cubic NbAs (space group Fm-3m, #225), NSP calculation | r2SCAN meta-GGA | crystallographic density D_x: 7.67 g/cm3 | N(E_F): 0.90 per eV per atom [experiment: NbAs (tetragonal, I41md): density = 7.93 g/cm³]
hexagonal UB2 (space group P6/mmm, #191) | r2SCAN meta-GGA | crystallographic density D_x: 12.90 g/cm3 | E_coh: 6.55 eV/atom | N(E_F): 0.656 per eV per atom [experiment: density = 12.7 g/cm³ (hexagonal), cohesive energy = 430.3 kcal/mol (derived from formation enthalpy at 298 K)]